First-principles data

Within LDA, intermetallic CdLaAuGa (F-43m, No. 216) is found to have a formation energy of -0.55 eV atom⁻¹. Ca4AsTe2Cl (I4/mmm, No. 139) was studied in r2SCAN+D3(BJ), where its formation energy equals -1.93 eV atom⁻¹. MgZn5Se6 (Pmm2) was studied in PET-OMAD-S+D3(BJ) (machine-learned potential), where its formation energy equals -0.69 eV atom⁻¹. Within MACE-MPA-0+D3(BJ) (machine-learned potential), InGaSeTe (P3m1, No. 156) is found to have a G_VRH of 13.89 GPa, a polycrystalline Young's modulus (Hill) of 35.70 GPa, a single-crystal elastic constant C11 of 61.44 GPa, a single-crystal elastic constant C12 of 21.02 GPa, a single-crystal elastic constant C13 of 12.31 GPa and a single-crystal elastic constant C33 of 41.67 GPa. GaAl6As5Sb2 (R3m) was studied in PET-MAD-S 1.6 (machine-learned potential), where its average volume per atom equals 24.7 A^3/atom. Hg5S3Te2 (I-4m2, No. 119) was studied in GGA-PBEsol, where its bulk modulus equals 52 GPa. HgSnBiSb (mercury tin bismuth antimonide) (I212121, No. 24) was studied in GGA-PBEsol (remark: without LO-TO splitting), where its highest phonon wavenumber at q = 0 (without LO–TO splitting) equals 165 cm-1. intermetallic IrAgCu2 (P2/m, No. 10) was studied in PET-OMat-S (machine-learned potential), where its bulk modulus equals 166 GPa.